DFT (PBEsol) run on Ba₂CdSb₂ in No. 36 finished: hole mass (harmonic mean over directions) = 0.227 m_e, shear modulus (Hill average) = 17.74 GPa, Young's modulus (Hill average) = 45.10 GPa, Poisson's ratio (Hill average) = 0.271, longitudinal speed of sound in a polycrystal = 3.145 km/s
hybrid DFT (HSE06) run on Ir8SiO15 in P1, far pair (remark: doubtful: it includes the strain energy of another functional's geometry) finished: interaction energy of the pair (negative for attraction) = -0.453 eV
DFT (PBEsol) run on CuIn₃La₃Pt₂ in No. 189, (10-10) surface, thickness t = 20.0 Å finished: density of states within about 0.2 eV of the Fermi level = 0.716 states/eV per atom
DFT (PBEsol) run on Co₂FeSb₂Sc in No. 31 finished: magnetic moment = 0.50 μB per atom
rMS-RPBEl run on cubic monocalcium silicate perovskite, substitutional Sb on the Ca site, sublattice concentration 1/8 finished: net spin moment of the cell = 0.926 μB, largest spin moment on one atom = 0.391 μB
AFQMC run on CaS₂ (calcium disulphide) in No. 71 finished: cohesive energy = 4.088 eV/atom
hybrid DFT (HSE06) run on Cd₄S₃Se in No. 160 finished: calculated widest gap near the Fermi level = 1.675 eV, calculated gap between filled and empty levels = 1.675 eV
DFT (PBEsol) run on Zn4S3Te in R3m finished: volume = 21.2 Å³ per atom
DFT (r2SCAN) run on S₄Se₄Sn₃Zr in No. 12, substitutional Te on the S site (next to 2 Sn and 1 Zr), sublattice concentration 1/8 finished: substitution energy = 0.85 eV
DFT (r2SCAN) run on Pt₃V in No. 194 finished: lattice constant a = 5.504 Å, lattice constant c = 4.491 Å
r2SCAN+D3(BJ)-ATM run on HgK₂Te₂ in No. 12, (010) surface, thickness t = 7.0 Å finished: ionization energy = 4.98 eV
DFT (PBEsol) run on AuPt₂Zn₆ in No. 12, (100) surface, thickness t = 8.1 Å finished: surface energy = 1.56 J/m²
r2SCAN+SOC run on AlNY₃ in No. 63, (110) surface, thickness t = 6.8 Å finished: density of states within about 0.4 eV of the Fermi level = 0.713 states/eV per atom
TM run on CeMnSi in No. 129, substitutional Ga on the Si site, sublattice concentration 1/8 (remark: doubtful: the cell isn't fully relaxed) finished: density of states within about 0.4 eV of the Fermi level = 1.805 states/eV per atom
r2SCAN+SOC run on La2AuAl6Ge4 in R-3m, (10-11) surface, 3.7 Å film finished: calculated band gap = 0.00 eV
DFT (r2SCAN) run on NiYZn₄ in No. 187, substitutional Ga on the Zn site (8-fold site), doped with 12.5% gallium finished: lattice constant a = 5.148 Å, lattice constant c = 4.143 Å, mean distance from the doped site to its 8 nearest neighbours = 2.567 Å, change in volume per atom = 0.369 %